Computed values

DFT-HSE06 predicts that interstitial Ta in diamond cubic Si in Fd-3m (charge +2, spin 3/2, about Td symmetry, nucleus: Si with 4 Si at 2.34 to 2.36 Å, 4.83 Å from the atom with the most spin, mean of 4 alike) (remark: sensitive to the k-mesh; rough, as it's sensitive to the k-mesh; the isotropic part lacks core polarization) has a ²⁹Si A-tensor principal component of least magnitude of -7.77 MHz, a median-magnitude eigenvalue of A(²⁹Si) of -7.77 MHz and a silicon-29 hyperfine interaction along the principal axis of strongest coupling of -11.5 MHz.